Computed values

- manganese at the coincidence-lattice interface between Mo(110) and the N-terminated (000-1) face of wurtzite-structure AlN, one solute atom per 0.84 nm², matched at 6:5 surface cells, rotated by 19.5°, AlN strained by 1.4% and -0.6%: r2SCAN (remark: this method missed its lab check; an idealized interface, with no sites tried inside the AlN) Rice-Wang change in the work of separation per solute atom (negative if embrittling) (solute on the Mo fracture surface) 0.03 eV, change in the work of separation per area (solute on the Mo fracture surface) 0.01 J/m²
- vanadium at the [1-10] tilt Σ3 (111) symmetric coincidence-site-lattice grain boundary in BCC Mo, one solute atom per 0.69 nm²: RPBE (remark: only its sign in r2SCAN was checked against measurements) Rice-Wang change in the work of separation per solute atom (negative if embrittling) (solute at its most stable site on either fracture surface) -0.03 eV
- Ni in place of Si at the MoSi2(110) (tetragonal) / TiN(111) (Ti-terminated) coincidence interface, one solute atom per 0.71 nm², matched at 4:9 surface cells, rotated by 0.1°, TiN strained by 0.9% and 0.6%: r2SCAN (remark: this method missed its lab check; an idealized interface, with no sites tried inside the TiN; the conductor would break within itself first) Rice-Wang change in the work of separation per solute atom (negative if embrittling) (solute on the MoSi2 fracture surface) -0.63 eV, change in the work of separation per area (solute on the MoSi2 fracture surface) -0.14 J/m²
- Zn at the Rh Σ3 (111)[1-10] symmetric tilt GB (fcc), one solute atom per 0.75 nm²: PBEsol (remark: only its sign in r2SCAN was checked against measurements) Rice-Wang change in the work of separation per solute atom (negative if embrittling) (solute at its most stable site on either fracture surface) -0.49 eV
- Ru at the coherent interface of Ir(111) with Ru(0001), one solute atom per 0.77 nm², matched at 1:1 surface cells, rotated by 0°, Ru strained by 0.5% and 0.5%: PBEsol (remark: the same calculation in r2SCAN missed its lab check; an idealized interface, with no sites tried inside the Ru; the conductor would break within itself first) Rice-Wang change in the work of separation per solute atom (negative if embrittling) (solute on the Ir fracture surface) -0.14 eV